Simulation summary

crystal & symmetry & method & maximum phonon frequency [cm⁻¹] & ω$_{LO}$,max at Γ [cm⁻¹] & ⟨ω$_{ph}$⟩ [cm⁻¹] & equivalent Debye temperature for the first phonon frequency moment [K] & widest gap in the phonon density of states [cm⁻¹] & vibrational zero-point energy [meV per atom] \\
\hline
hexagonal BaZnCO$_3$F$_2$ & #176 & r2SCAN & 1542 & 1542 & 420 & 805 & 356 & 78.1 \\